Computed values

KBi2 [Fd-3m] was studied in SevenNet-l3i5 (machine-learned potential), where its ΔHf equals -0.31 eV per atom.
GeSi₄C₅ [R3m] was studied in DFT-PBE, where its ΔHf equals -0.13 eV per atom.
GeSiO₄ [I4₁md] was studied in DFT-PBE, where its ΔHf equals -2.09 eV per atom.
AuAlAsBr [R3m] was studied in SevenNet-0 (machine-learned potential), where its ΔHf equals -0.35 eV per atom.
NaLaZr₂O₆ [P4/mmm] was studied in MACE-MPA-0+D3(BJ) (machine-learned potential), where its ΔHf equals -3.31 eV per atom.
NbP₂ (niobium diphosphide) [C2/m] was studied in SevenNet-0 (machine-learned potential), where its ΔHf equals -0.70 eV per atom.
Ba4Zr3SnO12 [P4/mmm] was studied in DFT-PBEsol, where its ΔHf equals -3.12 eV per atom.
Within DFT-PBE, Pd₂Au₃In₂Ge₃ [P2/m] (remark: doubtful: it includes the strain energy of another functional's geometry) is found to have a ΔHf of -0.08 eV per atom.
Within optB86b-vdW, TaNbC2 [Pmm2] (remark: doubtful: it includes the strain energy of another functional's geometry) is found to have a ΔHf of -0.25 eV per atom.
CuPt-ordered InGaSb₂ was studied in DFT (LDA), where its ΔHf equals -0.08 eV per atom.
alpha-manganese telluride was studied in MS2 (remark: doubtful: it includes the strain energy of another functional's geometry), where its ΔHf equals -0.28 eV per atom. When it is measured, the formation enthalpy is -111.3 kJ/mol, or -0.5768 eV/atom (NiAs type).
BaLaZn₂Ge₂ [P6̄m2] was studied in MACE-MPA-0 (machine-learned potential), where its ΔHf equals -0.60 eV per atom.
MnGeSe₃ [R3] was studied in DFT-PBE (remark: not the ground state), where its ΔHf equals -0.25 eV per atom.
Within PET-OMat-S (machine-learned potential), MoFeAl [I4mm] is found to have a ΔHf of -0.22 eV per atom.
Within BLYP, WVO₄ [Cmmm] (remark: doubtful: it includes the strain energy of another functional's geometry) is found to have a ΔHf of -2.44 eV per atom.
Sr₂SeSO₂ [R3m] was studied in PW91 (remark: doubtful: it includes the strain energy of another functional's geometry), where its ΔHf equals -1.72 eV per atom.
PbSiGe₂ [P3m1] was studied in MACE-MPA-0 (machine-learned potential), where its ΔHf equals 0.21 eV per atom.
Within DFT-PBE, FePt₂NiSi₂ [R3̄m] (remark: doubtful: it includes the strain energy of another functional's geometry) is found to have a ΔHf of -0.24 eV per atom.
TaNbN₂ [P6̄] was studied in PET-OMat-S (machine-learned potential), where its ΔHf equals -1.12 eV per atom.
Y₃InN₄ [C2/m] was studied in DFT-PBEsol (remark: doubtful: it includes the strain energy of another functional's geometry), where its ΔHf equals -1.34 eV per atom.
Within MACE-MPA-0 (machine-learned potential), CsCuO [Cmcm] is found to have a ΔHf of -1.06 eV per atom.
Within DFT (LDA), Na₃NbO₈ [I4̄2m] (remark: doubtful: it includes the strain energy of another functional's geometry) is found to have a ΔHf of -1.61 eV per atom.
Within PET-OMAD-S (machine-learned potential), HfZr₃C₄ [P4̄3m] is found to have a ΔHf of -0.22 eV per atom.
CoFe [R3̄m] (CuPt-type starting geometry) was studied in PET-OMat-S (machine-learned potential), where its ΔHf equals 0.06 eV per atom.
TiMo [Pm3̄m] was studied in r2SCAN+rVV10 (remark: doubtful: it includes the strain energy of another functional's geometry), where its ΔHf equals -0.01 eV per atom.
fergusonite YNbO4 [C2/c] was studied in DFT-PBEsol, where its ΔHf equals -3.30 eV per atom.
Within MACE-MPA-0 (machine-learned potential), Sc5N4P [R-3m] is found to have a ΔHf of -1.79 eV per atom.
Within DFT-PBEsol, FePd (iron palladium) [Pm3̄m] (remark: not the ground state) is found to have a ΔHf of 0.11 eV per atom.
Within PBE+D3(BJ), GeSn₃S₅Se₃ [Pm] is found to have a ΔHf of -0.39 eV per atom.
CdGe₂SiS₅ [Cm] was studied in MACE-MPA-0 (machine-learned potential), where its ΔHf equals -0.28 eV per atom.
Within PET-OMat-S (machine-learned potential), ScMn₂Sb₂ [P3̄m1] is found to have a ΔHf of -0.15 eV per atom.
YBa₂NbO₆ [P4/mmm] was studied in MACE-MPA-0 (machine-learned potential), where its ΔHf equals -3.08 eV per atom.